{"compound": "AcIO2Sr", "space_group": "No. 107", "method": "MACE-MPA-0+D3(BJ) (machine-learned potential)", "K0 [GPa]": 45}
{"compound": "Cd3MgS6Zn2", "space_group": "No. 8", "method": "PET-OMat-S (machine-learned potential)", "K0 [GPa]": 57}
{"compound": "Ag2AsCs3KSb", "space_group": "No. 6", "method": "GGA-PBEsol", "K0 [GPa]": 17}
{"compound": "Cd4MgS3Se2", "space_group": "No. 160", "method": "PET-MAD-S 1.6 (machine-learned potential)", "K0 [GPa]": 55}